DFT results

[DFT-LDA] Zr4Si5P3 (Pm): average first-shell bond length around the Si site = 2.648 Å
[rev-vdW-DF2] Si3C5 (Cm): average first-shell bond length around the Si site = 1.915 Å
[DFT (PBEsol)] Si3N2P2 (P21/m): average first-shell bond length around the Si site = 1.837 Å